## α-cristobalite SiO2(101) with 4.9 single silanols per nm², reaction O-Sn(tBu)(NMe2)2* + NH3 → O-Sn(tBu)(NH2)(NMe2)* + HNMe2 (co-reactant's ligand exchange; following O-H* + Sn(tBu)(NMe2)3 → O-Sn(tBu)(NMe2)2* + HNMe2; the grafted Sn is bonded to one O of the surface), 1.63 nm² cell
transition-state theory on RPBE//r²SCAN+rVV10 results
remark: r2SCAN+rVV10 missed its lab check on barriers; a lower path may exist
lg(r/s⁻¹) per vacant site for reaction from the gas phase at 100 °C and 1 Torr: -9.8
lg(r/s⁻¹) per vacant site for reaction from the gas phase at 200 °C and 1 Torr: -7.4
lg(r/s⁻¹) per vacant site for reaction from the gas phase at 300 °C and 1 Torr: -5.8
lg(r/s⁻¹) per vacant site for reaction from the gas phase at 400 °C and 1 Torr: -4.6
log10 of the rate constant (s⁻¹) for reaction from the adsorbed state at 100 °C: -2.7
log10 of the rate constant (s⁻¹) for reaction from the adsorbed state at 200 °C: 0.4

## Cl-covered Ge(001)-2×1, reaction PH3(g) + Cl* → PH2* + HCl(g) (exchange with a surface group; the two bonds swap partners) at a surface Ge atom, 2.56 nm² cell
transition-state theory on ωB97M-V//r²SCAN+rVV10 with a CCSD(T) cluster correction results
remark: not checked against measurements
log rate (base 10, s⁻¹ per free site) with the gas at 1 Torr as the initial state, at 300 °C: -2.0
log rate (base 10, s⁻¹ per free site) with the gas at 1 Torr as the initial state, at 400 °C: -1.4
log rate (base 10, s⁻¹ per free site) with the gas at 1 Torr as the initial state, at 500 °C: -0.9

## otherwise Cl-covered Si(001)-2×1, reaction Si2Cl6(g) → Si2Cl5* + Cl* (dissociative adsorption) at the two atoms of one dimer (bare Si and bare Si), 2.36 nm² cell
transition-state theory on HSE06-D3(BJ)//r²SCAN+rVV10 with a ωB97M-V cluster correction results
remark: r2SCAN+rVV10 missed its lab check on barriers
lg(r/s⁻¹) per vacant site for reaction from the gas phase at 400 °C and 1 Torr: 0.5
lg(r/s⁻¹) per vacant site for reaction from the gas phase at 600 °C and 1 Torr: 0.5
lg(r/s⁻¹) per vacant site for reaction from the gas phase at 800 °C and 1 Torr: 0.5
lg(r/s⁻¹) per vacant site for reaction from the gas phase at 1000 °C and 1 Torr: 0.5
log10 of the rate constant (s⁻¹) for reaction from the adsorbed state at 400 °C: 7.1
log10 of the rate constant (s⁻¹) for reaction from the adsorbed state at 600 °C: 8.3

## β-Si$_3$N$_4$(0001) with respective OH and NH surface densities of 6.0 and 6.0 nm⁻², reaction O-H* + WF6 → O-WF5* + HF (first ligand exchange), 1.50 nm² cell
transition-state theory on HSE06-D3(BJ)//r²SCAN+rVV10 results
remark: r2SCAN+rVV10 missed its lab check on barriers; a lower path may exist
lg(r/s⁻¹) per vacant site for reaction from the gas phase at 100 °C and 1 Torr: -7.0
lg(r/s⁻¹) per vacant site for reaction from the gas phase at 200 °C and 1 Torr: -5.4
lg(r/s⁻¹) per vacant site for reaction from the gas phase at 300 °C and 1 Torr: -4.3
lg(r/s⁻¹) per vacant site for reaction from the gas phase at 400 °C and 1 Torr: -3.5

## otherwise H-terminated 4H-SiC(0001), reaction H(g) + Cl* → HCl(g) (abstraction by a radical) at a surface Si atom, a neighbouring Si bears H, 0.98 nm² cell
transition-state theory on r²SCAN+rVV10 results
remark: this method missed its lab check on barriers
log rate (base 10, s⁻¹ per free site) with the gas at 1 Torr as the initial state, at 1100 °C: 3.9
log rate (base 10, s⁻¹ per free site) with the gas at 1 Torr as the initial state, at 1350 °C: 4.2
log rate (base 10, s⁻¹ per free site) with the gas at 1 Torr as the initial state, at 1600 °C: 4.4